Simulation summary

formula & system & method & remark & result \\
\hline
crystalline Si3Ge (P-4m2) with 2.5×10²⁰ cm⁻³ of Al impurities at 2.08% Ge-site occupancy & ordered alloy, neutral dopants in a periodic supercell, undoped r2SCAN lattice parameters, without SOC & r2SCAN & not checked against measurements & scattering potential of the dopant for valence band holes (product of cell volume and r.m.s. matrix element, wave vector change 0.40 Å⁻¹, 0.08 eV from the band edge) 200 eV Å³ \\
Si (Fd-3m) with Al on 1.85% of the Si sites (9.2×10²⁰ cm⁻³) & periodic array of neutral dopants, at the undoped r2SCAN lattice, no spin-orbit coupling & TASK on r2SCAN geometries & not checked against measurements & scattering potential of the dopant for valence band holes (product of cell volume and r.m.s. matrix element, wave vector change 0.67 Å⁻¹, 0.38 eV from the band edge) 43 eV Å³ \\
3C-SiC (F-43m) with Al on 3.12% of the Si sites (1.5×10²¹ cm⁻³) & periodic array of neutral dopants, at the undoped r2SCAN lattice, no spin-orbit coupling & LAK on r2SCAN geometries & not checked against measurements & scattering potential of the dopant for valence band holes (product of cell volume and r.m.s. matrix element, wave vector change 0.72 Å⁻¹, 0.16 eV from the band edge) 31 eV Å³ \\
2H-WSe2:P (P63/mmc, [P] = 5.0×10²⁰ cm⁻³, 1.56% of Se sites) & periodically doped bulk layered solid, neutral dopants, cell held at the pristine r2SCAN+rVV10 size and shape, no spin-orbit interaction & r2SCAN on r2SCAN+rVV10 geometries & not checked against measurements & scattering potential of the dopant for valence band holes (product of cell volume and r.m.s. matrix element, wave vector change 0.95 Å⁻¹, 0.27 eV from the band edge) 6 eV Å³ \\
F-43m SiGe host with gallium incorporated at 1.56% of the germanium lattice positions (3.7×10²⁰ cm⁻³) & ordered alloy, neutral dopants in a periodic supercell, undoped r2SCAN lattice parameters, without SOC & r2SCAN & not checked against measurements & scattering potential of the dopant for valence band holes (product of cell volume and r.m.s. matrix element, wave vector change 0.49 Å⁻¹, 0.26 eV from the band edge) 48 eV Å³ \\
2H-MoS2 (P63/mmc) doped on the Mo site to Ta/(Ta + Mo) = 12.5% (2.3×10²¹ cm⁻³) & periodically doped bulk layered solid, neutral dopants, cell held at the pristine r2SCAN+rVV10 size and shape, no spin-orbit interaction & TASK on r2SCAN+rVV10 geometries & not checked against measurements & scattering potential of the dopant for valence band holes (product of cell volume and r.m.s. matrix element, wave vector change 1.14 Å⁻¹, 0.90 eV from the band edge) 70 eV Å³ \\
crystalline germanium (Fd-3m) with 6.8×10²⁰ cm⁻³ of boron impurities occupying 1.56% of the lattice sites & neutral dopants in a periodic supercell, undoped r2SCAN lattice parameters, without SOC, CBM taken at L & r2SCAN & not checked against measurements & scattering potential of the dopant for valence band holes (product of cell volume and r.m.s. matrix element, wave vector change 0.55 Å⁻¹, 0.38 eV from the band edge) 41 eV Å³ \\
B-substituted SiGe (F-43m, Ge-site dopant fraction 6.25%, dopant concentration 1.5×10²¹ cm⁻³) & ordered alloy, neutral dopants in a periodic supercell, undoped r2SCAN lattice parameters, without SOC & HSE06 on r2SCAN geometries & not checked against measurements & scattering potential of the dopant for valence band holes (product of cell volume and r.m.s. matrix element, wave vector change 0.80 Å⁻¹, 0.36 eV from the band edge) 31 eV Å³ \\
4H-SiC:Ga (P63mc, 0.781% of Si sites, [Ga] = 3.8×10²⁰ cm⁻³) & ordered neutral h-site dopants, 4 C neighbors, undoped-host lattice (r2SCAN), site sym. 3m, w/o SOC & TASK on r2SCAN geometries & not checked against measurements; another form is close in energy, and other methods may prefer it & scattering potential of the dopant for valence band holes (product of cell volume and r.m.s. matrix element, wave vector change 0.31 Å⁻¹, 0.06 eV from the band edge) 110 eV Å³ \\
C-substituted InP (F-43m, P-site dopant fraction 6.25%, dopant concentration 1.2×10²¹ cm⁻³) & ordered doping with neutral centers, lattice parameters constrained to undoped r2SCAN+rVV10 values, excluding spin-orbit coupling & HSE06 on r2SCAN geometries & not checked against measurements & scattering potential of the dopant for valence band holes (product of cell volume and r.m.s. matrix element, wave vector change 0.76 Å⁻¹, 0.25 eV from the band edge) 10 eV Å³ \\
2H-WS2:As (P63/mmc, [As] = 3.7×10²⁰ cm⁻³, 1% of S sites) & periodically doped bulk layered solid, neutral dopants, cell held at the pristine r2SCAN+rVV10 size and shape, no spin-orbit interaction & r2SCAN on r2SCAN+rVV10 geometries & not checked against measurements & scattering potential of the dopant for valence band holes (product of cell volume and r.m.s. matrix element, wave vector change 0.46 Å⁻¹, 0.34 eV from the band edge) 93 eV Å³ \\
F-43m InAs host with zinc incorporated at 3.12% of the indium lattice positions (5.6×10²⁰ cm⁻³) & ordered doping with neutral centers, lattice parameters constrained to undoped r2SCAN+rVV10 values, excluding spin-orbit coupling & TASK on r2SCAN geometries & not checked against measurements & scattering potential of the dopant for valence band holes (product of cell volume and r.m.s. matrix element, wave vector change 0.52 Å⁻¹, 0.24 eV from the band edge) 31 eV Å³ \\
F-43m InAs host with zinc incorporated at 3.7% of the indium lattice positions (6.6×10²⁰ cm⁻³) & ordered doping with neutral centers, lattice parameters constrained to undoped r2SCAN+rVV10 values, excluding spin-orbit coupling & HSE06 on r2SCAN geometries & not checked against measurements & scattering potential of the dopant for valence band holes (product of cell volume and r.m.s. matrix element, wave vector change 0.60 Å⁻¹, 0.28 eV from the band edge) 12 eV Å³ \\
Si3Ge (P-4m2) with Al on 3.12% of the Ge sites (3.8×10²⁰ cm⁻³) & ordered alloy, periodic array of neutral dopants, at the undoped r2SCAN lattice, no spin-orbit coupling & TASK on r2SCAN geometries & not checked against measurements & scattering potential of the dopant for valence band holes (product of cell volume and r.m.s. matrix element, wave vector change 0.49 Å⁻¹, 0.25 eV from the band edge) 32 eV Å³ \\
Si3Ge (P-4m2) with Al on 1.04% of the Si sites (3.8×10²⁰ cm⁻³) & ordered alloy, periodic array of neutral dopants, site beside 2 Si and 2 Ge, at the undoped r2SCAN lattice, site symmetry mm2, no spin-orbit coupling & LAK on r2SCAN geometries & not checked against measurements; another form is close in energy, and other methods may prefer it & scattering potential of the dopant for valence band holes (product of cell volume and r.m.s. matrix element, wave vector change 0.49 Å⁻¹, 0.25 eV from the band edge) 59 eV Å³ \\
crystalline Si3Ge (P-4m2) with 3.8×10²⁰ cm⁻³ of B impurities at 3.12% Ge-site occupancy & ordered alloy, neutral dopants in a periodic supercell, undoped r2SCAN lattice parameters, without SOC & TASK on r2SCAN geometries & not checked against measurements & scattering potential of the dopant for valence band holes (product of cell volume and r.m.s. matrix element, wave vector change 0.49 Å⁻¹, 0.25 eV from the band edge) 16 eV Å³ \\
F-43m GaAs host with carbon incorporated at 3.7% of the arsenic lattice positions (8.1×10²⁰ cm⁻³) & regularly spaced neutral dopants, constrained to the pristine r2SCAN cell, no SO coupling & LAK on r2SCAN geometries & not checked against measurements & scattering potential of the dopant for valence band holes (product of cell volume and r.m.s. matrix element, wave vector change 0.64 Å⁻¹, 0.34 eV from the band edge) 11 eV Å³ \\
B-substituted Si3Ge (P-4m2, 12.5% of the Ge sublattice, dopant concentration 1.5×10²¹ cm⁻³) & ordered alloy, neutral dopants in a periodic supercell, undoped r2SCAN lattice parameters, without SOC & r2SCAN & not checked against measurements & scattering potential of the dopant for valence band holes (product of cell volume and r.m.s. matrix element, wave vector change 0.81 Å⁻¹, 0.34 eV from the band edge) 27 eV Å³ \\
Be-substituted GaN (P63mc, Ga-site dopant fraction 2.78%, dopant concentration 1.2×10²¹ cm⁻³) & regularly spaced neutral dopants, constrained to the pristine r2SCAN cell, no SO coupling & TASK on r2SCAN geometries & not checked against measurements & scattering potential of the dopant for valence band holes (product of cell volume and r.m.s. matrix element, wave vector change 0.61 Å⁻¹, 0.17 eV from the band edge) 25 eV Å³ \\
Ge (Fd-3m) with Ga on 1.85% of the Ge sites (8.1×10²⁰ cm⁻³) & periodic array of neutral dopants, at the undoped r2SCAN lattice, no spin-orbit coupling, conduction band edge taken at L & TASK on r2SCAN geometries & not checked against measurements & scattering potential of the dopant for valence band holes (product of cell volume and r.m.s. matrix element, wave vector change 0.64 Å⁻¹, 0.47 eV from the band edge) 22 eV Å³ \\
crystalline silicon (Fd-3m) with 3.9×10²⁰ cm⁻³ of boron impurities occupying 0.781% of the lattice sites & regularly spaced neutral dopants, constrained to the pristine r2SCAN cell, no SO coupling & TASK on r2SCAN geometries & not checked against measurements & scattering potential of the dopant for valence band holes (product of cell volume and r.m.s. matrix element, wave vector change 0.50 Å⁻¹, 0.23 eV from the band edge) 18 eV Å³ \\
SiGe (F-43m) with Al on 0.926% of the Ge sites (2.2×10²⁰ cm⁻³) & ordered alloy, periodic array of neutral dopants, at the undoped r2SCAN lattice, no spin-orbit coupling & TASK on r2SCAN geometries & not checked against measurements & scattering potential of the dopant for valence band holes (product of cell volume and r.m.s. matrix element, wave vector change 0.38 Å⁻¹, 0.14 eV from the band edge) 95 eV Å³ \\
crystalline germanium (Fd-3m) with 3.4×10²⁰ cm⁻³ of aluminum impurities occupying 0.781% of the lattice sites & neutral dopants in a periodic supercell, undoped r2SCAN lattice parameters, without SOC, CBM taken at L & LAK on r2SCAN geometries & not checked against measurements & scattering potential of the dopant for valence band holes (product of cell volume and r.m.s. matrix element, wave vector change 0.48 Å⁻¹, 0.28 eV from the band edge) 42 eV Å³ \\
InP (F-43m) with C on 3.12% of the P sites (6.1×10²⁰ cm⁻³) & periodic array of neutral dopants, at the undoped r2SCAN+rVV10 lattice, no spin-orbit coupling & TASK on r2SCAN geometries & not checked against measurements & scattering potential of the dopant for valence band holes (product of cell volume and r.m.s. matrix element, wave vector change 0.53 Å⁻¹, 0.23 eV from the band edge) 34 eV Å³ \\
4H-SiC (space group P6₃mc) in which Al replaces 2.78% of the Si atoms (1.3×10²¹ cm⁻³) & ordered neutral h-site dopants, 4 C neighbors, undoped-host lattice (r2SCAN), site sym. 3m, w/o SOC & LAK on r2SCAN geometries & not checked against measurements; another form is close in energy, and other methods may prefer it & scattering potential of the dopant for valence band holes (product of cell volume and r.m.s. matrix element, wave vector change 0.79 Å⁻¹, 0.27 eV from the band edge) 70 eV Å³ \\
2H-WS2 (P63/mmc) with V on 4.17% of the W sites (7.7×10²⁰ cm⁻³) & bulk layered crystal, periodic array of neutral dopants, at the undoped r2SCAN+rVV10 lattice, no spin-orbit coupling & HSE06 on r2SCAN+rVV10 geometries & not checked against measurements & scattering potential of the dopant for valence band holes (product of cell volume and r.m.s. matrix element, wave vector change 0.66 Å⁻¹, 0.67 eV from the band edge) 81 eV Å³ \\
Si (Fd-3m) with In on 3.12% of the Si sites (1.5×10²¹ cm⁻³) & periodic array of neutral dopants, at the undoped r2SCAN lattice, no spin-orbit coupling & HSE06 on r2SCAN geometries & not checked against measurements & scattering potential of the dopant for valence band holes (product of cell volume and r.m.s. matrix element, wave vector change 0.82 Å⁻¹, 0.32 eV from the band edge) 160 eV Å³ \\
F-43m InP host with cadmium incorporated at 3.12% of the indium lattice positions (6.1×10²⁰ cm⁻³) & ordered doping with neutral centers, lattice parameters constrained to undoped r2SCAN+rVV10 values, excluding spin-orbit coupling & HSE06 on r2SCAN geometries & not checked against measurements & scattering potential of the dopant for valence band holes (product of cell volume and r.m.s. matrix element, wave vector change 0.53 Å⁻¹, 0.23 eV from the band edge) 54 eV Å³ \\
F-43m SiGe host with indium incorporated at 3.12% of the silicon lattice positions (7.3×10²⁰ cm⁻³) & ordered alloy, neutral dopants in a periodic supercell, undoped r2SCAN lattice parameters, without SOC & HSE06 on r2SCAN geometries & not checked against measurements & scattering potential of the dopant for valence band holes (product of cell volume and r.m.s. matrix element, wave vector change 0.57 Å⁻¹, 0.34 eV from the band edge) 120 eV Å³ \\
F-43m GaAs host with zinc incorporated at 3.7% of the gallium lattice positions (8.1×10²⁰ cm⁻³) & regularly spaced neutral dopants, constrained to the pristine r2SCAN cell, no SO coupling & TASK on r2SCAN geometries & not checked against measurements & scattering potential of the dopant for valence band holes (product of cell volume and r.m.s. matrix element, wave vector change 0.64 Å⁻¹, 0.34 eV from the band edge) 34 eV Å³ \\
Ge (Fd-3m) with Tl on 3.12% of the Ge sites (1.4×10²¹ cm⁻³) & periodic array of neutral dopants, at the undoped r2SCAN lattice, no spin-orbit coupling, conduction band edge taken at L & HSE06 on r2SCAN geometries & not checked against measurements & scattering potential of the dopant for valence band holes (product of cell volume and r.m.s. matrix element, wave vector change 0.78 Å⁻¹, 0.40 eV from the band edge) 150 eV Å³ \\
2H-WS2:Nb (P63/mmc, [Nb] = 3.7×10²⁰ cm⁻³, 2% of W sites) & periodically doped bulk layered solid, neutral dopants, cell held at the pristine r2SCAN+rVV10 size and shape, no spin-orbit interaction & TASK on r2SCAN+rVV10 geometries & not checked against measurements & scattering potential of the dopant for valence band holes (product of cell volume and r.m.s. matrix element, wave vector change 0.46 Å⁻¹, 0.34 eV from the band edge) 120 eV Å³ \\